Calculated properties

Within DFT-LDA, CoVSe4 in Cmmm (at 5 GPa) is found to have a calculated energy band gap of 0.00 eV.
BaSrOSe in P4/mmm (at 4 GPa) was studied in DFT (PBE), where its calculated energy band gap equals 1.61 eV.
Within PBE+U, SrBaTi2O6 in P4/mmm is found to have a calculated energy band gap of 2.36 eV. As measured, Ba0.5Sr0.5TiO3 (alloy, Pm-3m) has an optical gap of 3.2 eV (film, spin-coated at 8000 rpm on Si(100), annealed 850 C, reflectance Tauc plot).
Within HSE06@PBE, LuGa2AlO6 in Cm (+3% biaxial strain in the (001) plane) is found to have a calculated energy band gap of 3.87 eV.
hafnium(IV) selenide in P21/c (+1% biaxial strain in the (100) plane) was studied in HSE06@PBE, where its calculated energy band gap equals 1.36 eV. As measured, unstrained HfSe2 (P-3m1) has a band gap of 1.13 eV.
InGa2N3 in Cm (-3% uniaxial strain along [010]) was studied in GLLB-SC, where its calculated energy band gap equals 1.42 eV.
Within GW (G₀W₀@PBE), In2GaP3 in I-4m2 (-3% biaxial strain in the (110) plane) is found to have a calculated energy band gap of 1.53 eV.
Within DFT (PBE), TiSiC2 in R3m (+2% uniaxial strain along [0001]) is found to have a calculated energy band gap of 1.22 eV.
InAlPAs in Pm was studied in HSE06@PBE, where its calculated energy band gap equals 1.67 eV.
Within HSE06 hybrid DFT, a sheet of ScSb3Te6 is found to have a calculated energy band gap of 1.15 eV.
Within PW91, Ti2InC in P63/mmc (at 3 GPa) is found to have a calculated energy band gap of 0.00 eV. Experiment gives Ti2InC (P63/mmc) at ambient pressure a band gap of 0 eV (a metal, no gap).
Hf2TaS5Se in Cm (+3% biaxial strain in the (001) plane) was studied in DFT (PBE), where its calculated energy band gap equals 0.00 eV.
Within DFT (PBEsol), InGaNAs in Pmm2 is found to have a calculated energy band gap of 0.00 eV.
Within HSE06@PBE, InGa2AlP4 in P-4m2 (+4.5% uniaxial strain along [001]) is found to have a calculated energy band gap of 1.97 eV.
Within DFT (PBE), MgZn2S3 in P3m1 is found to have a calculated energy band gap of 2.39 eV.
Within DFT (PBEsol), FePd3Cu3Al in P-4m2 is found to have a calculated energy band gap of 0.00 eV.
lanthanum copper oxysulfide in P4/nmm (-1.5% uniaxial strain along [110]) was studied in HSEsol, where its calculated energy band gap equals 2.80 eV. Experiment gives unstrained LaCuOS (P4/nmm) an optical gap of 3.1 eV (reflectivity).
Al6P5As in P3m1 (at 3 GPa) was studied in HSE06@PBE, where its calculated energy band gap equals 1.91 eV.
SnReS3Se in P3m1 (-1.5% biaxial strain in the (0001) plane) was studied in PBE+D3(BJ), where its calculated energy band gap equals 0.00 eV.
MgSn5O6 in P4mm (+1.5% biaxial strain in the (001) plane) was studied in r2SCAN+D3(BJ), where its calculated energy band gap equals 0.80 eV.
Within AM05, spinel zinc gallium oxide in Fd-3m (+1.2% uniaxial strain along [111]) is found to have a calculated energy band gap of 2.42 eV.
SnGe7S2Se6 in Pm was studied in DFT-LDA, where its calculated energy band gap equals 0.55 eV.
Within PBEsol0, ordered In0.5Ga0.5S in Pmn21 (on the lattice of InGaSe2) is found to have a calculated energy band gap of 2.74 eV.
Mo2SSe3 in P-6m2 was studied in HSE06@PBE, where its calculated energy band gap equals 0.83 eV.
Within HSE03, YBiCr2O6 in R3 is found to have a calculated energy band gap of 2.65 eV.
Within DFT (PBEsol), NaY2FeO6 in R-3 (+1.5% uniaxial strain along [0001]) is found to have a calculated energy band gap of 0.81 eV.
Within HSEsol, vacancy-ordered double perovskite cesium chlorostannate is found to have a calculated energy band gap of 3.94 eV. In the lab, Cs2SnCl6 (Fm-3m) shows a band gap of 3.9 eV (vacancy-ordered double perovskite).
A sheet of ordered WSe1.5Te0.5 (+0.8% biaxial strain in its plane) was studied in HSE06 hybrid DFT, where its calculated energy band gap equals 1.83 eV.
Within r2SCAN meta-GGA, Mg3CdZn2Te6 in P3m1 is found to have a calculated energy band gap of 1.69 eV.
Within LDA (VWN), WPtS4 in P-6m2 (+2% biaxial strain in the (0001) plane) is found to have a calculated energy band gap of 0.00 eV.
Within GW (G₀W₀@PBE), rocksalt silver monobromide in Fm-3m is found to have a calculated energy band gap of 1.80 eV. When AgBr (Fm-3m) is measured, the band gap is 2.68 eV (NaCl structure, indirect, at low temperature).
Within DFT (PBEsol), Cd3ZnSSe3 in Cm (+1% biaxial strain in the (001) plane) is found to have a calculated energy band gap of 0.59 eV.